DFT results

A neutral V_Si center (9-fold site) in Y3GaSi3 (yttrium gallium silicide) (Imm2) (relative to the pure elements, supercell of 35 atoms) was studied in PET-OMAD-S (machine-learned potential), where its defect formation energy equals 1.81 eV.
A neutral V_P center in ordered Na2AgP0.5Sb0.5 (Amm2) (relative to the pure elements, supercell of 32 atoms) was studied in r2SCAN meta-GGA, where its defect formation energy equals 2.41 eV.
Within r2SCAN meta-GGA, a neutral V_Pd center (next to 8 Pd and 4 Sc) in La-Sc-Pd compound LaScPd6 (P4/mmm) (relative to the pure elements, supercell of 32 atoms) is found to have a defect formation energy of 1.88 eV.
A neutral Al-on-Cu antisite in TiCuAl (P-6m2) (36-atom cell, from the pure elements) was studied in r2SCAN+rVV10, where its defect formation energy equals -0.50 eV.
Within DFT (PBEsol), a neutral Rh-on-W antisite in WRh5 (P-62m) (36-atom cell, Rh-rich) is found to have a defect formation energy of 0.09 eV.
Within OFR2, a neutral Sr_i center in Sr2Cu6As5 (strontium copper arsenide) (I4/mmm) (relative to the pure elements, supercell of 26 atoms) (remark: doubtful: it includes the strain energy of another functional's geometry) is found to have a defect formation energy of 1.53 eV.
Within WC, a neutral P-on-Ga antisite (site 3 of 4) in Ga2NP (Cm) (32-atom cell, from the pure elements) (remark: doubtful: it includes the strain energy of another functional's geometry) is found to have a defect formation energy of 1.61 eV.
A neutral V_Se center in K2PdSe2 (potassium palladium selenide) (Immm) (relative to the pure elements, supercell of 35 atoms) was studied in r2SCAN+rVV10, where its defect formation energy equals 2.78 eV.
Within r2SCAN meta-GGA, a neutral V_Sc center in Sc-Ti-Al compound Sc4TiAl3 (P4/mmm) (relative to the pure elements, supercell of 32 atoms) (remark: doubtful: it includes the strain energy of another functional's geometry) is found to have a defect formation energy of 2.38 eV.
A neutral Mo vacancy (next to 1 Al, 10 Mo and 3 Ti) in TiMo6Al (C2/m) (24-atom cell, from the pure elements) was studied in r2SCAN+D3(BJ)-ATM, where its defect formation energy equals 3.73 eV.
Within HSE06 hybrid DFT, a neutral Ba vacancy in BaCaZnTe3 (Cmcm) (36-atom cell, from the pure elements) (remark: doubtful: it includes the strain energy of another functional's geometry) is found to have a defect formation energy of 6.48 eV.
Within BLYP, a neutral O_i center in Zr-Rh-Ga compound Zr4RhGa (I422) (relative to the pure elements, supercell of 24 atoms) (remark: doubtful: it includes the strain energy of another functional's geometry) is found to have a defect formation energy of -4.40 eV.
A neutral Ga_As center (site 1 of 3) in Ga3As2Sb (P-4m2) (relative to the pure elements, supercell of 24 atoms) was studied in MACE-MPA-0 (machine-learned potential), where its defect formation energy equals 1.12 eV.
Within r2SCAN meta-GGA, a neutral H_i center in La5Sb3Br (P63/mcm) (relative to the pure elements, supercell of 36 atoms) is found to have a defect formation energy of -0.19 eV.
Within DFT (PBEsol), a neutral Sb vacancy (site 2 of 3) in Sr2CaPd3Sb4 (P-4m2) (30-atom cell, from the pure elements) is found to have a defect formation energy of 1.18 eV.
A neutral Ga_P center (site 4 of 7) in Ga5Al2P7 (gallium aluminum phosphide) (Cm) (relative to the pure elements, supercell of 42 atoms) was studied in DFT-LDA (remark: doubtful: it includes the strain energy of another functional's geometry), where its defect formation energy equals 2.89 eV.